formula & symmetry & system & method & remark & result \\
\hline
SrCa2F6 & I4/mmm & (100) surface, 5.9 Å film & PBE+D3(BJ) & doubtful: it includes the strain energy of another functional's geometry & specific surface energy 0.78 J/m^2 \\
HgZnS2 & P3m1 & (11-20) surface, 7.9 Å film & DFT (LDA) & - & calculated minimum direct band gap 1.774 eV \\